Calculated properties

At the LAK level, AuAlS2 (R3m, #160) shows a harmonic mean of the directional hole effective masses of 0.661 m₀ and a median optical transition energy of 5.625 eV.
According to r²SCAN, CsMg4SbAs2 (P4/mmm) has a harmonic mean of the directional hole effective masses of 1.263 m₀, a polycrystalline shear modulus in the Voigt-Reuss-Hill approximation of 16.99 GPa, a VRH-averaged elastic modulus E of 42.19 GPa, a C11 of 75.32 GPa and a C12 of 11.47 GPa.
At the WC level, 3R-CuCNS (under uniaxial strain of -1.6% in the [11-20] direction) shows a harmonic mean of the directional hole effective masses of 0.763 m₀.
According to rev-vdW-DF2, SOCl2 (P21/m) has a harmonic mean of the directional hole effective masses of 3.276 m₀.
At the WC level, Li2PbNb2O7 (I4/mmm, #139) shows a harmonic mean of the directional hole effective masses of 1.142 m₀.
According to r²SCAN, lead tetragermanate (PbGe4O9) (C2, #5) (under uniaxial strain of +1.2% in the [100] direction) (remark: doubtful) has a harmonic mean of the directional hole effective masses of 3.022 m₀.
According to r2SCAN+D3(BJ), beta-V2O5 (P21/m) (+3% uniaxial strain along [010]) has a harmonic mean of the directional hole effective masses of 2.304 m₀, an E_strain of 7.386 meV/atom and a uniaxial stress (+ tensile, − compressive) of 7.196 GPa.
At the r²SCAN level, Cd2GeO4 (Pbam) shows a harmonic mean of the directional hole effective masses of 1.986 m₀, a polycrystalline shear modulus in the Voigt-Reuss-Hill approximation of 59.21 GPa, a VRH-averaged elastic modulus E of 159.5 GPa, a ν_H of 0.347 and a longitudinal wave velocity of the polycrystalline aggregate of 5.845 km/s.
At the r2SCAN+D3(BJ) level, C7H3F2As (P2_1/m, #11) (under 2 GPa pressure) (remark: doubtful: the cell isn't fully relaxed) shows a harmonic mean of the directional hole effective masses of 2.201 m₀.
At the EV93 level, CaAg2SnSe4 (I-42m, #121) (at the lattice parameters of CaAg2SnS4) shows a harmonic mean of the directional hole effective masses of 0.507 m₀.
According to r²SCAN, CdMnTe2 (Cm, #8) ((001) biaxial strain, ε = +2%) has a harmonic mean of the directional hole effective masses of 0.369 m₀, a largest single-site spin moment (m_max) of 4.402 μ_B, an E_strain of 5.559 meV/atom and an average in-plane stress (tensile positive) of 1.353 GPa.
At the r²SCAN level, MgZn2InGaO6 (Pm, #6) ((001) biaxial strain, ε = +1%) shows a harmonic mean of the directional hole effective masses of 1.007 m₀, an E_strain of 2.138 meV/atom and an average in-plane stress (tensile positive) of 2.959 GPa.
At the OFR2 level, CsHgScF6 (P312) (on the lattice of CsHgGaF6) (remark: doubtful) shows a harmonic mean of the directional hole effective masses of 7.069 m₀.
At the revTPSS level, SrHSeBr (P6_3mc, #186) shows a harmonic mean of the directional hole effective masses of 1.325 m₀.
At the r2SCAN+D3(BJ) level, MoCl6 (P-31m, #162) (under 2 GPa pressure) (remark: doubtful) shows a harmonic mean of the directional hole effective masses of 0.671 m₀.
According to GGA-PBEsol, GdYO4 (Cm) (on the lattice of LuYO4) (remark: doubtful) has a harmonic mean of the directional hole effective masses of 2.291 m₀.
At the vdW-DF-C09 level, cesium hydride (CsH) (Pm-3m, #221) (+3% (111) biaxial strain, out-of-plane dimension fixed) shows a harmonic mean of the directional hole effective masses of 0.458 m₀, an E_strain of 5.269 meV/atom and an average in-plane stress (tensile positive) of 0.994 GPa.
According to LDA, C4H8N2O2Se (P-1, #2) (under 1.5 GPa pressure) has a harmonic mean of the directional hole effective masses of 2.937 m₀.
According to HSE06+D3, C4H8N2O4 (C2/m, #12) (+1.2% shear deformation between [100] and [010]) (remark: doubtful) has a harmonic mean of the directional hole effective masses of 5.897 m₀.
At the PBEsol+D3 level, Rb2GeClBr5 (I4mm) (+2.4% biaxial strain in the (001) plane, other dimensions held) (remark: doubtful) shows a harmonic mean of the directional hole effective masses of 1.461 m₀.
At the LDA level, Ga2Si2O7 (C2/m, #12) shows a harmonic mean of the directional hole effective masses of 1.549 m₀.
At the r²SCAN level, MgCd2Te3 (C2, #5) (+1.5% shear deformation between [100] and [010]) shows a harmonic mean of the directional hole effective masses of 0.425 m₀, an E_strain of 0.371 meV/atom and a stress in shear of 0.256 GPa.
According to HSE06+D3, C8H10 (P2_1/c, #14) (under 2 GPa pressure) (remark: doubtful) has a harmonic mean of the directional hole effective masses of 3.639 m₀.
At the GGA-PBEsol level, AgCNSe (Pnnm) shows a harmonic mean of the directional hole effective masses of 0.594 m₀.